{"compound": "Fr2MnI2Cl4", "space_group": "I4/mmm", "system": "-1% biaxial strain in the (001) plane", "method": "r2SCAN+rVV10", "V/N [Å³ per atom]": 32.4}
{"compound": "Ga5N4Sb", "space_group": "Cm", "method": "r2SCAN", "V/N [Å³ per atom]": 13.9}
{"compound": "InGa2P3", "space_group": "I-4m2", "system": "-2.4% biaxial strain in the (001) plane", "method": "PET-OMat-S (machine-learned potential)", "V/N [Å³ per atom]": 22.0}
{"compound": "KMgNaP2Zn", "space_group": "Pmm2", "method": "PET-MAD-S 1.6 (machine-learned potential)", "V/N [Å³ per atom]": 22.0}